Within PBEsol, BaNiZnAs2 (I-4m2) is found to have a formation energy of -0.61 eV/atom. BaCaAg2SeTeF2 (Imm2) was studied in GAM (remark: doubtful: it includes the strain energy of another functional's geometry), where its formation energy equals -1.79 eV/atom. Rb5AgAs2 (R-3m) was studied in PET-OMat-S (machine-learned potential), where its formation energy equals -0.31 eV/atom. K2AsOF5 (I4mm) was studied in revTPSS (remark: doubtful: it includes the strain energy of another functional's geometry), where its formation energy equals -2.33 eV/atom.